Computed values

Formula & Space group & Theory & Remark & Result \\
\hline
ordered Si0.75Sn0.25 & No. 225 & PET-OMat-S (machine-learned potential) & - & volume 18.2 Å³/atom \\
Mn3Al & Fm-3m & MS2 & not the ground state & net magnetic moment 1.00 μB/atom \\